Calculated properties

Crystal	Space group	Functional	Volume per atom [A^3/atom]
ordered Cs₁.₅Rb₁.₅Bi	#156	r²SCAN+rVV10	53.1
Y₃Ca₄S₈	#12	r2SCAN meta-GGA	23.4
Ga₂CuTlBr₈	#147	r²SCAN+rVV10	28.6
Fe4Co8AlSi3	R-3m	r2SCAN meta-GGA	11.1
Cu₃MnSr₂Ge₄	#115	r2SCAN meta-GGA	18.9
PtBa₂As₃	#69	r²SCAN+rVV10	27.1
Fe₈La₃B₆	#69	r2SCAN meta-GGA	12.8
Nb4V2Zn3C3	C2/c	r2SCAN meta-GGA	13.5
Ga₆ZnY	#65	r2SCAN meta-GGA	18.6
Ti₃CrMg₂S₈	#166	r2SCAN meta-GGA	19.7
Ta₂Ag₂O₇	#227	r2SCAN meta-GGA	12.8
Cu₂O₂F	#15	r2SCAN meta-GGA	11.0